First-principles data

formula & space group & case & method & vacuum work function [eV] \\
\hline
HfC & - & (110) thin film, approximately 10 Å thick & RPBE & 3.31 \\
SnO & - & indium atom occupying a tin lattice site in a sheet, 12.5% In doping & revPBE+D3(BJ) & 4.35 \\
tetragonal AuIn & No. 123 & (110) surface plane, film 15.6 angstroms in thickness & DFT-PBEsol & 4.35 \\
orthorhombic ordered Ba0.5Sr0.5Si2 & No. 20 & (110) surface plane, film 20.0 angstroms in thickness & DFT-PBE & 3.44 \\